{"formula": "P3Ti2V3", "sg": "P6_3/mcm", "xc": "DFT-r2SCAN", "average volume per atom [Å³ per atom]": 13.4}
{"formula": "Fe4Ga6Mn2Sc", "sg": "Immm", "xc": "DFT-r2SCAN", "ΔE_f [eV per atom]": -0.27}